Simulation summary

- YBO3 [Pnma]: DFT-HSE06 computed direct band gap 6.67 eV
- chalcopyrite In0.5Ga0.5As: DFT-HSE06 computed direct band gap 0.86 eV [observed: In0.5Ga0.5As (alloy, F-43m): band gap = 0.81 eV]
- Bi2SiS5 [P-1]: HSE06+D3 computed direct band gap 2.58 eV, D_calc 5.27 g/cm³
- Co2GeS4 [Pmn21]: DFT-HSE06 computed direct band gap 2.94 eV
- CsFeO2 [Ima2]: r2SCAN+U computed direct band gap 3.71 eV
- TlGeSe3 [P1]: DFT-r2SCAN computed direct band gap 1.80 eV
- LaYO3 [Cm]: DFT-HSE06 computed direct band gap 5.16 eV, computed Eg (with SOC) 4.88 eV
- SrZr2O5 [Fddd]: DFT-r2SCAN computed direct band gap 4.34 eV